First-principles data

## t-tellurium
PBE results
remark: doubtful
shear modulus (Hill average): 16.93 GPa
Young's modulus (Hill average): 41.05 GPa
elastic constant C11: 34.25 GPa
elastic constant C12: 7.94 GPa
elastic constant C13: 21.71 GPa
elastic constant C33: 66.72 GPa
measured: shear modulus 16.7 GPa (polycrystal, 298 K), Young's modulus 41.2 GPa (A8), C11 32.7 GPa (single crystal, 295 K, sound velocity), C12 9 GPa (single crystal, 293 K, ultrasonic), C13 24.9 GPa (trigonal, single crystal, 298 K), C33 72.2 GPa (trigonal, adiabatic)